DFT results

According to DFT (r2SCAN), Ti3GaC2 (titanium gallium carbide) (space group P6_3/mmc) has a permittivity at 633 nm (ε1) of 6.9 and a permittivity at 633 nm (ε2) of 20.
At the r2SCAN+U level, Ca2NiRhO6 (calcium nickel rhodium oxide) (space group C2/m) shows a mean Bader charge (Ca) of 1.62 e, a mean Bader charge (Ni) of 1.41 e, a mean Bader charge (Rh) of 1.95 e and a mean Bader charge (O) of -1.10 e.
At the DFT (r2SCAN) level, Na3CuTi2S6 (sodium copper titanium sulfide) (space group C2/m) shows a volume of 18.3 Å³ per atom.
According to r2SCAN+rVV10, K3Tl3CaI8 (potassium thallium calcium iodide) (space group R-3m) has a mean Bader basin volume (K) of 22.8 Å³, a mean Bader basin volume (Tl) of 34.1 Å³, a mean Bader basin volume (Ca) of 14.9 Å³ and a mean Bader basin volume (I) of 55.4 Å³.
According to r2SCAN+rVV10 shifted to the HSE06 gap, CsTlO (cesium thallium oxide) (space group C2/m) has a refractive index at 589 nm (at 47° from a) of 2.35, a refractive index at 589 nm (at 31° from c) of 2.37 and a refractive index at 589 nm (along b) of 2.41.
According to r2SCAN+rVV10, Tl3AsSeS3 (space group P6_3) has a mean Bader basin volume (Tl) of 35.1 Å³, a mean Bader basin volume (As) of 14.4 Å³, a mean Bader basin volume (Se) of 28.6 Å³ and a mean Bader basin volume (S) of 27.9 Å³.
At the r2SCAN+U level, Cs2UI4Cl2 (space group C2/m) shows an other spins edge below the valence band top of 0.38 eV and an other spins edge above the conduction band bottom of 0.96 eV.
According to DFT (r2SCAN), BaAg3As2 (barium silver arsenide) (space group C2/m) has a permittivity at 633 nm (ε1) of 11 and a permittivity at 633 nm (ε2) of 12.
At the r2SCAN shifted to the HSE06 gap level, RbEr2Cu3S5 (rubidium erbium copper sulfide) (space group Cmcm) shows a refractive index at long wavelengths of 2.56, an electronic permittivity of 6.55, a refractive index at 589 nm of 2.78, a birefringence at long wavelengths of 0.093, a birefringence at 589 nm of 0.134 and an onset of direct absorption at 1 per μm of 2.81 eV.
According to r2SCAN+rVV10, IrTe6Br3 (space group R-3c) has a volume of 31.0 Å³ per atom.
According to r2SCAN+U, VP2O7 (space group P21/c) has a mean electron effective mass of 2.70 electron masses.
According to DFT (r2SCAN), CsLuNb6Cl18 (space group P-31c) has a formation energy of -1.80 eV per atom.
According to DFT (r2SCAN), HfPtGa intermetallic (space group P-62c) has an elastic constant (C11) of 300 GPa, an elastic constant (C12) of 126 GPa, an elastic constant (C13) of 129 GPa, an elastic constant (C33) of 251 GPa and an elastic constant (C44) of 99.5 GPa.
At the DFT (r2SCAN) level, ScHf2Fe4Si4 (scandium hafnium iron silicide) (space group C2/m) shows a net magnetic moment of 0.00 μB per atom.
At the DFT (r2SCAN) level, LaNiAg intermetallic (space group Cmcm) shows a mean Bader basin volume (La) of 21.9 Å³, a mean Bader basin volume (Ni) of 17.9 Å³ and a mean Bader basin volume (Ag) of 24.0 Å³.
At the DFT (r2SCAN) level, PbCdAs2O7 (space group P-1) shows a mean Bader basin volume (Pb) of 21.5 Å³, a mean Bader basin volume (Cd) of 14.4 Å³, a mean Bader basin volume (As) of 7.7 Å³ and a mean Bader basin volume (O) of 14.6 Å³.
At the DFT (r2SCAN) level, TaMnFe intermetallic (space group Imma) shows a reflectance (450 nm) of 55 %, a reflectance (550 nm) of 61 %, a reflectance (633 nm) of 63 % and a reflectance (650 nm) of 63 %.
At the DFT (r2SCAN) level, Ta5Fe intermetallic (space group P4/mmm) shows a states at Fermi level with spin-orbit coupling of 0.88 per eV per atom and a cohesive energy with spin-orbit coupling of 7.04 eV/atom.
At the DFT (r2SCAN) level, TiFeNiZn intermetallic (space group F-43m) shows an electrons per atom (filled shells, Zn 3d) of 9.9 and a band centre from the Fermi level (filled shells, Zn 3d) of -7.11 eV.
At the DFT (r2SCAN) level, Y2Fe5B4 (yttrium iron boride) (space group Fmmm) shows a mean Bader basin volume (Y) of 14.0 Å³, a mean Bader basin volume (Fe) of 12.1 Å³ and a mean Bader basin volume (B) of 10.6 Å³.
According to DFT (r2SCAN), NaBaP3O6N3H3 (space group C2/m) has a distance to the next valence band of 0.32 eV.
At the r2SCAN+rVV10 level, ZnPo (space group F-43m) shows a formation energy of -0.27 eV per atom.
According to DFT (r2SCAN), LaHoS3 (lanthanum holmium sulfide) (space group P2_1/m) has a nearest neighbours (Ho–S) of 2.63 Å and a nearest neighbours (La–S) of 2.87 Å.
At the DFT (r2SCAN) level, NbV3W4 intermetallic (space group P4/mmm) shows a states at the Fermi level of 0.77 per eV per atom.